Calculated properties

Task: estimate the DD-PBE0 on HSE06 geometries result for an Al–Ca defect pair (Al_Ga–Ca_Ga) in β-Ga2O3 (charge +1, spin 1, on the Ga site with 6 O at a mean 2.00 Å and the Ga site with 6 O at a mean 2.00 Å, about C1 symmetry, nucleus: Ga with 4 O at 1.80 to 1.90 Å, 1.9 Å from the atom with the most spin) (remark: the isotropic part lacks core polarization).
Answer: A_iso(⁶⁹Ga) -37.5 MHz and dipolar hyperfine coupling T(⁶⁹Ga) (A∥ = A_iso + 2T) 1.00 MHz

Q: What does DFT-HSE06 give for a Mn–Zn defect pair (Mn_Ga–Zn_Ga) in GaN (charge +1, spin 1, about Cs symmetry, nucleus: Ga with 4 N at 1.92 to 2.02 Å, 3.19 Å from the atom with the most spin, mean of 2 alike) (remark: the isotropic part lacks core polarization)?
A: The A_iso(⁶⁹Ga) is 29.0 MHz and the dipolar hyperfine coupling T(⁶⁹Ga) (A∥ = A_iso + 2T) is 1.95 MHz.

Task: estimate the r2SCAN on HSE06 geometries result for an O–Si defect pair (O_As–Si_As) in GaAs (charge -1, spin 1/2, about C1 symmetry, nucleus: Ga with 4 As at 2.44 to 2.46 Å, 4.03 Å from the atom with the most spin) (remark: this charge is never the stable one; the isotropic part lacks core polarization; in a test radical the isotropic part was over 25% off the all-electron value).
Answer: A_iso(⁶⁹Ga) 143 MHz and dipolar hyperfine coupling T(⁶⁹Ga) (A∥ = A_iso + 2T) 6.06 MHz